When LiF (phase not stated) is measured, the electronic permittivity is 1.96 (4 K). According to r2SCAN, lithium fluoride (LiF) (R3m, #160) has an electronic contribution to the dielectric constant of 1.83, a lowest Γ-point optical vibrational wavenumber of 35 cm⁻¹, a highest phonon frequency at Γ with the non-analytical term correction of 690 cm⁻¹ and an average polar-mode frequency ⟨ω⟩ of 448 cm⁻¹.